First-principles data

- 3C-SiC (F-43m), (110) surface, 6.2 Å film, hydrogen-capped: PBE0@PBE calculated smallest direct gap 4.098 eV; vs experiment: bulk SiC (3C, F-43m): smallest direct gap = 6.0 eV (298 K)
- cubic perovskite RbCdF3, neutral cadmium vacancy (V_Cd), 40-atom cell: HSE06 hybrid DFT calculated widest gap near the Fermi level 4.917 eV, calculated gap between filled and empty levels 0.020 eV, largest spin moment on one atom 0.158 μB
- RuNiSi4 (P4/mmm): DFT (PBE) volume 14.3 Å³ per atom
- FeNi4 (C2/m): MACE-MPA-0 (machine-learned potential) lowest optical phonon at the zone centre (negative if imaginary) 147.9 cm⁻¹
- NaAuCu2Hg2I8 (F222): DFT (PBE) formation energy -0.45 eV per atom
- BN (Fmm2), neutral lithium in an interstitial position (Li_i), 24-atom cell: DFT-LDA calculated widest gap near the Fermi level 3.039 eV, calculated gap between filled and empty levels 0.000 eV; vs experiment: undoped BN (h-BN, P63/mmc): band gap = 5.97 eV (approximate)
- ordered CdSe0.75Te0.25 (P3m1), antimony substitutional on cadmium (Sb_Cd) (site 2 of 4), 1 in 16: BLYP+D3(BJ) (remark: doubtful: it includes the strain energy of another functional's geometry) substitution energy 2.27 eV
- Sr2TiRuO6 (P4/mmm): r2SCAN meta-GGA density of states within about 0.4 eV of the Fermi level 0.155 states/eV per atom, spin polarisation near the Fermi level -86.38 %, largest spin moment on one atom 1.088 μB
- CaN2, thin film exposing the (100) face, about 9 Å thick: DFT-LDA work function 2.42 eV
- Cu3In2AlO6 (100) surface (C2/m), 5.1 Å film: DFT (PBEsol) surface energy 1.34 J/m²
- scheelite-type PbWO4 (001) surface (I41/a), 5.8 Å film: PET-OMat-S (machine-learned potential) surface energy 0.19 J/m²
- YIn3As2Br6 (Fmmm): MACE-MPA-0 (machine-learned potential) volume 31.4 Å³ per atom
- TiNbAl6 (010) surface (C2/m), 5.8 Å film: DFT (PBE) work function 4.35 eV
- Sc2InGaO6 (R3): DFT (PBE) (remark: doubtful) hole mass (harmonic mean over directions) 2.012 m_e
- Sc2AlInN4 (P2/m): DFT-LDA hole mass (harmonic mean over directions) 0.440 m_e
- AuCu3-type YIn3 (Pm-3m), (111) surface, 10.7 Å film: r2SCAN meta-GGA (remark: doubtful) density of states within about 0.2 eV of the Fermi level 0.467 states/eV per atom
- In2PSb (R3m), (11-20) surface, 8.9 Å film: DFT (PBE) mean distance to the nearest neighbour 2.640 Å, distance between the film's outermost nuclei 7.783 Å, shortest distance between two atoms 2.555 Å
- TiTa2N3 (001) surface (I4/mmm), 13.0 Å film: vdW-DF-cx work function 2.79 eV
- rocksalt ZrC (001) surface (Fm-3m), 18.7 Å film: PET-MAD-S 1.6 (machine-learned potential) surface energy 1.80 J/m²; vs experiment: ZrC (Fm-3m): mean surface energy = 0.9 J/m²
- Nb6AlSn (Pm-3): r2SCAN meta-GGA volume 18.0 Å³ per atom
- CsAg3Cl4 (Pm-3m): DFT (PBEsol) (remark: doubtful) hole mass (harmonic mean over directions) 0.915 m_e
- AlVC2 (11-20) surface (R3m), 6.5 Å film: DFT (PBEsol) calculated band gap 0.58 eV
- ScAlCl6 (R-3): PW91 hole mass (harmonic mean over directions) 0.865 m_e
- Mg3Zn2CdS3Se3 (Cm): DFT (PBE) mean distance from Zn to its 4 nearest neighbours 2.434 Å, mean distance from Cd to its 4 nearest neighbours 2.624 Å